Computed values

- IrCo$_{3}$ (P6$_{3}$/mmc, #194): r²SCAN negative of the reaction energy (−ΔE$_{r}$) with solid S 1.04 eV per S atom, first-stage gravimetric S uptake capacity 26.1 %
- Rh$_{3}$Te$_{8}$ (P2/m, #10): r²SCAN negative of the reaction energy (−ΔE$_{r}$) with solid S 0.16 eV per S atom